First-principles data

tetragonal Co2Fe3 [I4/mmm, no. 139], (001) face, 14.1 Å film by HSE -> N(E) within ~0.2 eV of EF 0.371 states/eV per atom, spin polarisation near the Fermi level -37.81 %, highest spin magnetic moment among all atomic sites 3.444 Bohr magnetons
monoclinic AgMo5 [C2/m, no. 12] by DFT-LDA -> N(E) within ~0.2 eV of EF 0.668 states/eV per atom
orthorhombic Al2AuCa [Cmcm, no. 63], (001) face, 14.0 Å film by r²SCAN -> N(E) within ~0.2 eV of EF 0.533 states/eV per atom
monoclinic Sn4Ni2Pd [C2/m, no. 12], (001) face, 15.2 Å film by r²SCAN -> N(E) within ~0.2 eV of EF 0.541 states/eV per atom